Li4Sc3GaS8 (R-3m) by r2SCAN with spin–orbit coupling => split-off energy Δso 0.097 eV, valence-band spin-splitting energy 0.00 meV, VB spin-splitting coefficient α 0.00 eV Å, spin-orbit-induced spin splitting in the conduction band 0.00 meV, spin-splitting parameter α of the conduction band 0.00 eV Å
C2H6N4S (C2/c) by r2SCAN+rVV10 => E(VB) − E(VB−1) 0.00 eV